Calculated properties

Formula; Case; Method; Remark; He reflection angle (from the surface normal) [deg]; Angle through which the reflected He projectile is deflected from its original direction [deg]
bare W(100); one impact of a neutral 15 eV He atom, incident along the normal, on a line that passes 1.87 Å from W at the top and 0.60 Å from W 1.5 Å below the top, slab at 0 K; r²SCAN molecular dynamics; "not checked against measurements; one trajectory, not a mean"; 29; 151